Computed values

crystal, symmetry, system, theory, formation energy [eV per atom]
Ge5Te6, R-3m, -, r2SCAN+D4, -0.03
Al24Hf16C32Cl, P3m1, spin-unpolarized, r²SCAN, -0.54
YLaTe3, Fddd, -, HSE, -1.73
V2Co2BaO8, I4_1/acd, -, r2SCAN+U, -2.33
WMgB, Cmcm, -, r²SCAN, -0.11
La2Ni2Cd, P4/mbm, -, r2SCAN+rVV10, -0.32
Cu16Mg8H, Cm, spin-unpolarized, r²SCAN, -0.11
OsNiTi, P6_3/mmc, -, r²SCAN, -0.46